Li3 O4 Sb1 (C2/m) by PBEsol -> density 4.540 g/cm³, mean distance to the nearest neighbour 1.995 Å, lattice constant a 9.901 Å, lattice constant b 3.049 Å, lattice constant c 5.140 Å, β of the conventional cell 103.1 °
Ga1 Ir1 Ni1 Pt1 (P4/nmm) by PBEsol -> density 16.05 g/cm³, mean distance to the nearest neighbour 2.603 Å, lattice constant a 3.899 Å, lattice constant c 7.019 Å, mean distance from the Ir site to its 12 nearest neighbours 2.652 Å
U2Cu2In (P4/mbm) by PBEsol (remark: not the ground state) -> density 12.35 g/cm³, mean distance to the nearest neighbour 2.692 Å, lattice constant a 8.261 Å, lattice constant c 2.828 Å, mean distance from the Cu site to its 9 nearest neighbours 2.806 Å
In2AlN2As (P3m1) by r2SCAN -> density 5.775 g/cm³, mean distance to the nearest neighbour 2.115 Å, lattice constant a 3.222 Å, lattice constant c 23.00 Å, mean distance from the N site to its 4 nearest neighbours 2.038 Å
CuAlSSe (P1), P1 order with 58% unlike pairs by HSE06 -> density 4.140 g/cm³, mean distance to the nearest neighbour 2.313 Å, lattice constant a 6.623 Å, lattice constant b 6.625 Å, lattice constant c 7.763 Å
Ga1 In3 N2 Sb2 (Pm) by PBEsol -> density 6.808 g/cm³, mean distance to the nearest neighbour 2.241 Å, lattice constant a 5.709 Å, lattice constant b 3.255 Å, lattice constant c 9.202 Å, β of the conventional cell 102.0 °
Ge1 Li3 (Fm-3m) by r2SCAN -> density 2.601 g/cm³, mean distance to the nearest neighbour 2.686 Å, lattice constant a 6.203 Å, mean distance from the Li site to its 8 nearest neighbours 2.686 Å
Ag1 As1 Na2 S4 (Pmn2_1) by r2SCAN -> density 2.987 g/cm³, mean distance to the nearest neighbour 2.353 Å, lattice constant a 7.867 Å, lattice constant b 7.427 Å, lattice constant c 6.793 Å, mean distance from the Na site to its 4 nearest neighbours 2.750 Å
B1 Ru6 Sc1 Ti1 (P4_2/mmc) by r2SCAN -> density 9.445 g/cm³, mean distance to the nearest neighbour 2.237 Å, lattice constant a 5.646 Å, lattice constant c 7.832 Å
TlLiHgTe2 (I-4m2) by PBEsol -> density 7.775 g/cm³, mean distance to the nearest neighbour 3.009 Å, lattice constant a 4.407 Å, lattice constant c 14.67 Å, mean distance from the Tl site to its 8 nearest neighbours 3.625 Å
Li2ZnTi3O8 (P213), +0.8% biaxial strain in the (001) plane by r2SCAN -> density 3.977 g/cm³, mean distance to the nearest neighbour 1.920 Å, shortest distance from Ti to its first shell of neighbours 1.858 Å, longest distance from Ti to its first shell of neighbours 2.082 Å, strain normal to the (001) plane -0.834 % [experimental value: unstrained Li2ZnTi3O8 (ordered spinel, P4332): density = 3.97 g/cm³ (X-ray density)]
RbIrBiO6 (P312) by r2SCAN -> density 5.962 g/cm³, mean distance to the nearest neighbour 2.056 Å, lattice constant a 5.490 Å, lattice constant c 6.216 Å, mean distance from the Bi site to its 6 nearest neighbours 2.173 Å
TaMn2In (P4/mmm) by PBEsol -> density 11.36 g/cm³, mean distance to the nearest neighbour 2.647 Å, lattice constant a 3.150 Å, lattice constant c 5.976 Å, mean distance from the Mn site to its 9 nearest neighbours 2.688 Å
F5 Ga2 O1 W1 (I4mm) by r2SCAN -> density 4.772 g/cm³, mean distance to the nearest neighbour 2.070 Å, lattice constant a 5.730 Å, lattice constant c 9.205 Å, mean distance from the Ga site to its 12 nearest neighbours 3.027 Å
Se6 Ta1 Ti2 (C2/m) by r2SCAN+D3(BJ) -> density 6.157 g/cm³, mean distance to the nearest neighbour 2.551 Å, lattice constant a 16.17 Å, lattice constant b 3.519 Å, lattice constant c 7.489 Å, β of the conventional cell 108.1 °
I3 Sn1 (R-3) by HSE06+D3 -> density 3.952 g/cm³, mean distance to the nearest neighbour 2.681 Å, lattice constant a 7.625 Å, lattice constant c 25.01 Å, mean distance from the Sn site to its 4 nearest neighbours 2.718 Å
Pt12CuNi2 (I4/m) by PBEsol -> density 19.60 g/cm³, mean distance to the nearest neighbour 2.680 Å, lattice constant a 6.076 Å, lattice constant c 11.57 Å, mean distance from the Cu site to its 12 nearest neighbours 2.719 Å
CaPt3CuB (P6/mmm) by PBEsol -> density 12.65 g/cm³, mean distance to the nearest neighbour 2.402 Å, lattice constant a 5.452 Å, lattice constant c 7.133 Å, mean distance from the Pt site to its 2 nearest neighbours 2.171 Å
K2 O6 Po1 Ti1 (Fm-3m) by r2SCAN -> density 5.554 g/cm³, mean distance to the nearest neighbour 2.150 Å, lattice constant a 8.018 Å, mean distance from the Ti site to its 6 nearest neighbours 1.970 Å
Ba1 O6 Sr3 Y2 (C2) by PBEsol -> density 5.827 g/cm³, mean distance to the nearest neighbour 2.402 Å, lattice constant a 6.144 Å, lattice constant b 10.84 Å, lattice constant c 6.139 Å, β of the conventional cell 110.1 °
Cl1 H2 I1 Si1 (Pna2_1) by HSE06+D3 -> density 2.429 g/cm³, mean distance to the nearest neighbour 1.780 Å, lattice constant a 9.258 Å, lattice constant b 4.589 Å, lattice constant c 24.78 Å, mean distance from the Si site to its 2 nearest neighbours 1.472 Å
Ba2ZrGeO6 (P4/mmm), P4/mmm order with 67% unlike pairs by HSE06 -> density 6.712 g/cm³, mean distance to the nearest neighbour 2.137 Å
Al2 Ga1 Sb3 (P3m1) by PBEsol -> density 4.650 g/cm³, mean distance to the nearest neighbour 2.659 Å, lattice constant a 4.350 Å, lattice constant c 10.65 Å, mean distance from the Sb site to its 4 nearest neighbours 2.664 Å
La3HfN2 (I4/mmm) by r2SCAN -> density 7.772 g/cm³, mean distance to the nearest neighbour 2.378 Å, lattice constant a 5.340 Å, lattice constant c 9.338 Å, mean distance from the Hf site to its 22 nearest neighbours 3.826 Å